Calculated properties

SOGGA run on Co2SeS (P-3m1) (remark: doubtful: it includes the strain energy of another functional's geometry) finished: formation energy = -0.3 eV/atom
GGA-PBEsol run on ZrNbSi₂P₂ (P4mm) finished: lowest optical phonon at the zone centre (negative if imaginary) = 118.5 cm⁻¹
r²SCAN run on silicon monotelluride (P6₃mc) finished: density of states within about 0.2 eV of the Fermi level = 0.381 states/eV per atom, mean Fermi velocity = 3.196 10⁵ m/s
GGA-PBEsol run on In₂Al₃AsP₄ (R3m) finished: volume = 23 Å³/atom